Simulation summary

Compound	Symmetry	Case	Functional	Remark	Work function Φ [eV]
Bi1 In2 Sr1(100) surface	#59	film thickness 7.3 Å	vdW-DF2	doubtful	3.09
Se2 V1	-	neutral vanadium monovacancy in a sheet, supercell size: 36 atoms	optPBE-vdW	-	5.17
Ag2 Cu7(100) surface	#12	film thickness 15.6 Å	GGA-PBEsol	-	4.52
LaIrO4	P21/c	(001) surface, 11.1 Å film	BEEF-vdW	-	4.54
Al1 Co1 Ti1(110) surface	#63	film thickness 10.9 Å	GGA-PBEsol	-	3.53
IrAsTe	P21/c	(110) surface, 13.1 Å film	r²SCAN	doubtful	4.61
Al2 Eu1 Ge2(11-20) surface	#164	film thickness 4.2 Å	GGA-PBEsol	-	3.81
Al2 Cr1 Mn1	-	(110) thin film, t ≈ 10 Å, outermost Al atoms replaced with Cd	WC	-	4.30
Ba3 Cu1 Pd3	-	(001) thin film, ~15 Å thick, indexed on the ordered crystal's axes	LDA	-	2.78
As2 Mn1 Ni1 Sr1(100) surface	#119	film thickness 4.0 Å	LDA	-	4.37
Al1 Pd1 Sr2(11-20) surface	#160	film thickness 4.4 Å	GGA-PBEsol	-	2.86
Fe1 Pd6 Zn5(100) surface	#12	film thickness 19.6 Å	r2SCAN+rVV10	-	4.83